{"formula": "Y₂TiTe₄", "sg": "C2/m, monoclinic", "xc": "r2SCAN+rVV10 shifted to the HSE06 gap", "zero-frequency electronic refractive index": 3.08, "electronic dielectric constant": 9.50, "index of refraction at 589 nm": 3.23, "zero-frequency electronic birefringence Δn(0)": 0.399, "birefringence at a wavelength of 589 nm": 0.179, "threshold energy for direct absorption of 1 per micrometer [eV]": 1.46}
{"formula": "TlSr₂YCu₂O₇", "sg": "Pmm2, orthorhombic", "xc": "r2SCAN shifted to the HSE06 gap", "zero-frequency electronic refractive index": 2.33, "electronic dielectric constant": 5.41, "index of refraction at 589 nm": 2.53, "zero-frequency electronic birefringence Δn(0)": 0.100, "birefringence at a wavelength of 589 nm": 0.218, "threshold energy for direct absorption of 1 per micrometer [eV]": 3.02}
{"formula": "SrCaMnWO₆", "sg": "F-43m, cubic", "xc": "r2SCAN+U shifted to the HSE06 gap", "zero-frequency electronic refractive index": 2.11, "electronic dielectric constant": 4.46, "index of refraction at 589 nm": 2.19, "threshold energy for direct absorption of 1 per micrometer [eV]": 2.75, "computed E_onset − E_g [eV]": 0.17, "threshold energy for direct absorption of 10 per micrometer [eV]": 4.39}
{"formula": "Cs2HfCl6", "sg": "Fm-3m", "xc": "r2SCAN+rVV10 shifted to the HSE06 gap", "zero-frequency electronic refractive index": 1.76, "electronic dielectric constant": 3.10, "index of refraction at 589 nm": 1.79, "reciprocal dispersive power": 36, "threshold energy for direct absorption of 1 per micrometer [eV]": 5.66, "computed E_onset − E_g [eV]": 0.13}
{"formula": "gadolinium zirconate", "sg": "C2/m, monoclinic", "xc": "r2SCAN shifted to the HSE06 gap", "zero-frequency electronic refractive index": 1.87, "electronic dielectric constant": 3.49, "index of refraction at 589 nm": 1.90, "zero-frequency electronic birefringence Δn(0)": 0.034, "birefringence at a wavelength of 589 nm": 0.036, "reciprocal dispersive power": 42}
{"formula": "Cm₅Ru₂O₁₂", "sg": "C2/m, monoclinic", "xc": "r2SCAN shifted to the HSE06 gap", "zero-frequency electronic refractive index": 2.53, "electronic dielectric constant": 6.38, "index of refraction at 589 nm": 3.40, "zero-frequency electronic birefringence Δn(0)": 0.252, "birefringence at a wavelength of 589 nm": 1.073, "threshold energy for direct absorption of 1 per micrometer [eV]": 1.81}
{"formula": "Rb6PuO6", "sg": "R-3", "xc": "r2SCAN shifted to the HSE06 gap", "zero-frequency electronic refractive index": 1.78, "electronic dielectric constant": 3.17, "index of refraction at 589 nm": 1.83, "zero-frequency electronic birefringence Δn(0)": 0.017, "birefringence at a wavelength of 589 nm": 0.026, "threshold energy for direct absorption of 1 per micrometer [eV]": 2.72}
{"formula": "CdMnSe₂", "sg": "P3m1, trigonal", "xc": "r2SCAN+rVV10 shifted to the HSE06 gap", "zero-frequency electronic refractive index": 2.42, "electronic dielectric constant": 5.85, "index of refraction at 589 nm": 2.63, "zero-frequency electronic birefringence Δn(0)": 0.043, "birefringence at a wavelength of 589 nm": 0.050, "threshold energy for direct absorption of 1 per micrometer [eV]": 2.37}